Task: estimate the r²SCAN result for BaBr2·2H2O in C2/c.
Answer: effective mass of holes in the c direction 2.0 m0, hole effective mass along the b axis 2.4 m0 and mh* normal to the bc plane 8.0 m0

Task: estimate the r²SCAN result for CdSeO4·H2O in P21/c.
Answer: hole effective mass along the b axis 1.8 m0, mh* (15° from c) 4.7 m0 and hole effective mass at 15° from the normal to the bc plane 6.7 m0

Q: What does r²SCAN+rVV10 give for MgPb2O2Cl2 in C2/m?
A: The effective hole mass along a direction tilted 7° from the normal to the a–b plane is 1.5 m0, the hole effective mass along the b axis is 2.8 m0 and the valence-band hole effective mass at an angle of 7° to a is 4.7 m0.

Task: estimate the r²SCAN result for ordered Ge0.4375Si0.5625 in P1.
Answer: hole effective mass along a direction 10° from [1−11] 0.26 m0, valence-band hole effective mass at an angle of 25° to a 0.28 m0 and hole effective mass along a direction 6° from [111] 0.30 m0

Q: What does r²SCAN+rVV10 give for OsPbLi2Cl8 in P-1?
A: The effective mass of holes in the c direction is 0.99 m0 and the hole effective mass at 11° from the normal to the ac plane is 28 m0.

Q: What does r²SCAN give for CaZnAsO4F in C2/c?
A: The valence-band hole effective mass at an angle of 3° to a is 1.6 m0, the hole effective mass along the b axis is 6.2 m0 and the effective hole mass along a direction tilted 3° from the normal to the a–b plane is 8.8 m0.

Q: What does r²SCAN+rVV10 give for InYSe3 in R3m?
A: The valence-band hole effective mass within the ab plane is 0.74 m0 and the effective mass of holes in the c direction is 11 m0.

Q: What does r²SCAN give for VCaLiO4 in Cmcm?
A: The mh* (∥ a) is 1.3 m0, the effective mass of holes in the c direction is 8.0 m0 and the hole effective mass along the b axis is 13 m0.

Task: estimate the r²SCAN result for NpLa3Rb3O8 in R-3m.
Answer: valence-band hole effective mass within the ab plane 22 m0 and effective mass of holes in the c direction 22 m0

Task: estimate the r²SCAN+rVV10 result for C6H16Cl4N2Pb in P21/c.
Answer: effective mass of holes in the c direction 0.44 m0 and hole effective mass along the b axis 0.47 m0

Task: estimate the r²SCAN result for HfVP3O12 in R3c.
Answer: valence-band hole effective mass within the ab plane 6.6 m0 and effective mass of holes in the c direction 5.1 m0

Task: estimate the r²SCAN result for K4U3O16As2 in P21/c.
Answer: mh* (∥ a) 3.9 m0

Q: What does r²SCAN give for Np3Sr2BaN8 in R3m?
A: The valence-band hole effective mass within the ab plane is 28 m0 and the effective mass of holes in the c direction is 18 m0.

Q: What does r²SCAN give for Na2SrMgP2O8 in C2/c?
A: The effective mass of holes in the [101] direction is 3.5 m0, the hole effective mass along the b axis is 6.7 m0 and the hole effective mass along a direction 21° from [10−1] is 23 m0.

Task: estimate the r²SCAN result for RbBiGeO4 in P21/m.
Answer: valence-band hole effective mass at an angle of 3° to a 2.4 m0, hole effective mass along the b axis 2.7 m0 and effective hole mass along a direction tilted 3° from the normal to the a–b plane 22 m0

Task: estimate the r²SCAN result for RhCsH4 in C2/c.
Answer: effective mass of holes in the c direction 0.56 m0